Formula, Space group, Method, Result
LiAlSe2, P-4m2, rev-vdW-DF2, harmonic mean of the directional hole effective masses 0.614 m_e; modulus of rigidity (Hill average) 16.02 GPa; VRH-averaged elastic modulus E 38.79 GPa; C11 71.57 GPa; C12 18.11 GPa
LaGa2Ge2, I4/mmm, PBEsol, lowest zone-center optical phonon frequency (negative if imaginary) 58.26 1/cm